Computed values

r²SCAN on HSE06 geometries gives a defect pair of germanium replacing gallium and calcium replacing gallium in β-gallium oxide (C2/m) (charge state +1, total spin 1/2, Ga sites with CN = 4 (avg. Ga–O 1.84 Å) and CN = 6 (avg. 2.00 Å), point group ≈ C1) a total spin-up minus spin-down population of the Ca atoms of 0.00 electrons, a total spin-up minus spin-down population of the Ga atoms of -0.02 electrons, a total spin-up minus spin-down population of the Ge atoms of 0.00 electrons and a total spin-up minus spin-down population of the O atoms of 1.02 electrons.

DD-PBE0 on HSE06 geometries predicts that a defect pair of an oxygen vacancy defect and calcium replacing zirconium in monoclinic zirconia (charge state +1, total spin 1/2, O site with CN = 3 (avg. O–Zr 2.09 Å), point group ≈ C1) (remark: this charge is never the stable one) has a total spin-up minus spin-down population of the Ca atoms of 0.00 electrons, a total spin-up minus spin-down population of the O atoms of 1.03 electrons and a total spin-up minus spin-down population of the Zr atoms of -0.03 electrons.

HSE06 predicts that a defect pair of hafnium replacing yttrium and calcium replacing yttrium in cubic yttrium oxide (Ia-3) (charge state -1, total spin 1/2, Y sites with CN = 6 (avg. Y–O 2.28 Å) and CN = 6 (avg. 2.28 Å), point group ≈ C1) has a total spin-up minus spin-down population of the Ca atoms of 0.00 electrons, a total spin-up minus spin-down population of the Hf atoms of 0.00 electrons, a total spin-up minus spin-down population of the O atoms of 0.39 electrons and a total spin-up minus spin-down population of the Y atoms of 0.61 electrons.

HSE06 predicts that a defect pair of indium replacing gallium and calcium replacing gallium in wurtzite gallium nitride (P6_3mc) (defect charge 0, electron spin 1/2, point symmetry ~C1) has a total spin-up minus spin-down population of the Ca atoms of 0.04 electrons, a total spin-up minus spin-down population of the Ga atoms of -0.02 electrons, a total spin-up minus spin-down population of the In atoms of 0.00 electrons and a total spin-up minus spin-down population of the N atoms of 0.98 electrons.